- (110)-oriented SnVW surface (I4/mmm), 6.7 Å thick layer: DFT-HSE06 (remark: doubtful) magnetization M 0.56 μB per atom
- C5CrMo2NNb3 (Cm): MVS (remark: not the ground state) magnetization M 0.15 μB per atom
- MgFe4Rh5 (P4/mmm), (110) surface, 4.2 Å film: DFT-r2SCAN magnetization M 1.80 μB per atom
- potassium hexafluorouranate(IV) (K2UF6) (P-62m), (10-10) slab, 5.7 Å thick layer: DFT-PBEsol magnetization M 0.22 μB per atom
- Cs2VF4 (I4/mmm), (100) surface, 4.2 Å film: HSE03 (remark: not the ground state) magnetization M 0.43 μB per atom
- Co2Pt3Cu (P4/mmm), (101) surface, 5.2 Å film: PBEsol+SOC magnetization M 0.83 μB per atom
- FeHf4, slab cut parallel to the (100) plane, thickness: approx. 12 Å: DFT-PBEsol magnetization M 0.00 μB per atom
- (110)-oriented Al5MnPd4 surface (P4/mmm), 4.3 Å thick layer: DFT-PBEsol magnetization M 0.34 μB per atom
- Co2Pd6Ni (Fmmm), (100) surface, 3.8 Å film: DFT-PBEsol magnetization M 0.78 μB per atom
- (100)-oriented HfO4V surface (C2/m), 6.0 Å thick layer: vdW-DF-cx magnetization M 0.17 μB per atom
- (110)-oriented MnPd4 surface (I4/m), 8.6 Å thick layer: DFT-r2SCAN (remark: not the ground state) magnetization M 1.08 μB per atom
- (001)-oriented Al12Cr surface (Im-3), 3.7 Å thick layer: DFT-PBEsol (remark: doubtful) magnetization M 0.22 μB per atom
- (10-11)-oriented Al3Fe8 surface (R-3m), 10.3 Å thick layer: DFT-r2SCAN magnetization M 1.80 μB per atom
- Co3Ni (R-3m): HSE03 magnetization M 1.65 μB per atom
- B4Fe3W (Pc): DFT-PBEsol magnetization M 0.51 μB per atom
- YMn2PN (Cmcm), (100) surface, 3.6 Å film: DFT-HSE06 magnetization M 1.80 μB per atom